| Compound | Symmetry | Case | Method | Remark | Result |
|---|---|---|---|---|---|
| orthorhombic NaLuHf2O6 | Pmm2 | - | PBEsol | - | average volume per atom 13 Å3/atom |
| strontium hexaboride (SrB$_6$) | No. 221 | -2.4% uniaxial strain along [110] | vdW-DF-C09 | - | average volume per atom 11 Å3/atom |
| Bi$_2$Se | No. 164 | +0.5% biaxial strain in the (0001) plane | rVV10 | - | average volume per atom 33 Å3/atom |
| InGaTe2 | - | sheet | PBE+D3(BJ) | doubtful | CBM depth below vacuum 3.9 eV |
| CdHgS$_2$ | No. 156 | - | LDA | - | E$_{form}$ -0.5 eV per atom |
| BST50 (BaSrTi$_2$O$_6$) | No. 38 | - | r2SCAN | doubtful: it includes the strain energy of another functional's geometry | E$_{form}$ -3.5 eV per atom |
| SrCaPt$_3$O$_8$ | No. 160 | -2.4% uniaxial strain along [11-20] | PBE | - | hole effective mass (harmonic mean over directions) 2.721 m0; E(ε) − E(0) 3.958 meV atom⁻¹; uniaxial stress σ (positive in tension) -3.598 GPa |
| SnGeO$_4$ | No. 119 | +1.2% uniaxial strain along [001] | PBE | - | E(ε) − E(0) 0.706 meV atom⁻¹; uniaxial stress σ (positive in tension) 1.619 GPa |